Calculated properties

We ran HLE17 on geikielite (magnesium titanium trioxide) and found that its calculated largest Eg near the Fermi energy is 3.664 eV and its calculated highest occupied to lowest unoccupied eigenvalue gap is 3.664 eV. In the lab, it shows a band gap of 3.7 eV (geikielite).
We ran MS-B86bl on a Ge atom occupying an In lattice site in InGa₅S₆ (indium gallium sulfide) (P3m1, #156) (1 in 4) (remark: doubtful: it includes the strain energy of another functional's geometry) and found that its energy of substitution is 1.41 eV.
When Li substituting for Ge in pyrite-type GeN2 (Pa-3) (1 in 8) is calculated with SevenNet-l3i5+D3(BJ) (machine-learned potential), the energy of substitution is -0.41 eV.
When the (1 1 0) surface of Y-Sc-Al compound YSc₂Al (P4mm, #99) (11.7 Å film) is calculated with DFT-r2SCAN, the mean density of states in a window of roughly ±0.2 eV centred on EF is 1.264 states/eV per atom.